ScV2O6 (space group Cm) by r²SCAN+U -> formation enthalpy -2.81 eV/atom
MoB2O6 (space group P2) by DFT-r2SCAN -> formation enthalpy -2.30 eV/atom
Be2O(NO3)2 (space group Pa-3) by DFT-HSE06 -> formation enthalpy -0.95 eV/atom
AuGaSiF6 (space group P1) by DFT-r2SCAN -> formation enthalpy -2.71 eV/atom
Ca3Fe4Sn12Sb (space group Ama2) by DFT-r2SCAN -> formation enthalpy -0.10 eV/atom
SmPd3Al9 (space group R32) by DFT-PBEsol -> formation enthalpy -0.64 eV/atom
VWNi2 (space group P2_1/m) by DFT-r2SCAN -> formation enthalpy -0.13 eV/atom
Zr2W2Mn3 (space group P6/mmm) by DFT-r2SCAN -> formation enthalpy -0.02 eV/atom
Zn2Nb2Se5 (space group P-3m1) by r²SCAN+rVV10 -> formation enthalpy -0.76 eV/atom
Sr4S3 (space group R-3m) by DFT-r2SCAN -> formation enthalpy -1.98 eV/atom
CuSc2Te2F4 (space group Pmma) by DFT-r2SCAN -> formation enthalpy -2.77 eV/atom
In11C20F17 (space group P1) by r²SCAN+rVV10 -> formation enthalpy -1.32 eV/atom